{"compound": "InGaAlBSb4", "space_group": "Cm", "system": "Ge incorporated on the Ga sublattice (Ge_Ga), on 1 of 4 sublattice sites", "method": "r²SCAN", "density of states N(E) averaged over approximately EF ± 0.4 eV [states/eV per atom]": 0.117}
{"compound": "InGaAsSb", "space_group": "R3m", "method": "r²SCAN", "density of states N(E) averaged over approximately EF ± 0.4 eV [states/eV per atom]": 0.082}
{"compound": "B1 aluminium arsenide", "system": "neutral missing As atom (v_As), supercell size: 54 atoms", "method": "vdW-DF-cx", "remark": "doubtful", "density of states N(E) averaged over approximately EF ± 0.4 eV [states/eV per atom]": 0.282}
{"compound": "TiGeSi", "space_group": "C2/c", "method": "RPBE", "density of states N(E) averaged over approximately EF ± 0.4 eV [states/eV per atom]": 0.372}
{"compound": "MoW3Ge4Si4", "space_group": "I4mm", "system": "In incorporated on the Si sublattice (In_Si) (next to 5 Ge, 1 Mo and 4 W), with 12.5% indium", "method": "GGA-PBEsol", "density of states N(E) averaged over approximately EF ± 0.4 eV [states/eV per atom]": 0.232}
{"compound": "ordered Al0.25In0.75", "space_group": "I4/mmm", "method": "GGA-PBEsol", "density of states N(E) averaged over approximately EF ± 0.4 eV [states/eV per atom]": 0.426, "Γ-point frequency of the computational cell's topmost phonon branch [cm⁻¹]": 153.1, "Drude ħω_p (rms average over x, y and z) [eV]": 10.77, "in-plane Drude plasma frequency [eV]": 10.88, "unscreened plasma frequency along c [eV]": 10.56, "orientation-averaged ρλ product [10⁻¹⁶ Ω m²]": 6.589}
{"compound": "TiSnSe4", "space_group": "Imma", "method": "r²SCAN", "density of states N(E) averaged over approximately EF ± 0.4 eV [states/eV per atom]": 0.282}
{"compound": "CaAg", "space_group": "R-3m", "method": "r²SCAN", "density of states N(E) averaged over approximately EF ± 0.4 eV [states/eV per atom]": 0.657, "Voigt–Reuss–Hill shear modulus [GPa]": 16.71, "Young's modulus E in the Hill approximation [GPa]": 43.99, "Poisson's ratio (Voigt–Reuss–Hill average)": 0.316, "longitudinal wave speed cL in a polycrystal [km s⁻¹]": 3.560, "transverse elastic wave velocity in the polycrystal [km s⁻¹]": 1.845}
{"compound": "NiIn2", "space_group": "I4/mcm", "method": "r²SCAN", "density of states N(E) averaged over approximately EF ± 0.4 eV [states/eV per atom]": 0.458}
{"compound": "HfC (hafnium(IV) carbide)", "space_group": "I4/mmm", "system": "P incorporated on the C sublattice (P_C), biaxial ε∥ = +1% on (001), 25% P", "method": "LAK", "density of states N(E) averaged over approximately EF ± 0.4 eV [states/eV per atom]": 0.167}
{"compound": "HfSTe", "space_group": "P3m1", "system": "neutral missing S atom (v_S), supercell size: 27 atoms", "method": "DFT-LDA", "remark": "doubtful", "density of states N(E) averaged over approximately EF ± 0.4 eV [states/eV per atom]": 0.374}
{"compound": "GaAlNAs", "space_group": "R3m", "system": "neutral N vacancy, 28-atom cell", "method": "PBE+D3", "density of states N(E) averaged over approximately EF ± 0.4 eV [states/eV per atom]": 0.153}